DFT-r2SCAN run on Li₂Nb₇O₁₁ (space group #164) finished: mass density = 5.89 g/cm³, decomposition energy (negative if stable) = 56 meV per atom, crystal binding energy relative to isolated atoms = 6.47 eV/atom, density of states at the Fermi energy = 0.16 per eV per atom
DFT-PBE run on L12 Pd₃Sn finished: mass density = 11.04 g/cm³, decomposition energy (negative if stable) = -50 meV per atom, crystal binding energy relative to isolated atoms = 4.08 eV/atom, density of states at the Fermi energy = 0.23 per eV per atom
optB86b-vdW run on (PHI₃)(PO₂I₂) (space group #1) finished: mass density = 3.63 g/cm³
DFT-r2SCAN run on ilmenite-type lithium niobate finished: mass density = 4.41 g/cm³, decomposition energy (negative if stable) = 31 meV per atom, crystal binding energy relative to isolated atoms = 6.07 eV/atom [measured: LiNbO3 (trigonal 3m, R3c): density = 4.64 g/cm³ (single crystal)]
DFT-r2SCAN run on NiCrF₆ (space group #148) finished: mass density = 4.09 g/cm³, decomposition energy (negative if stable) = -46 meV per atom, crystal binding energy relative to isolated atoms = 4.25 eV/atom
r²SCAN+U run on Ni₃Mo₂O₈(TeO₃) (space group #12) finished: mass density = 5.40 g/cm³, decomposition energy (negative if stable) = -5 meV per atom
r²SCAN+rVV10 run on CsRh3S4 (space group P6/mmm) finished: mass density = 4.86 g/cm³, decomposition energy (negative if stable) = 146 meV per atom, crystal binding energy relative to isolated atoms = 4.43 eV/atom, density of states at the Fermi energy = 0.33 per eV per atom
DFT-PBE run on LiB2H7 (space group C2) finished: mass density = 0.62 g/cm³, decomposition energy (negative if stable) = 55 meV per atom, crystal binding energy relative to isolated atoms = 3.19 eV/atom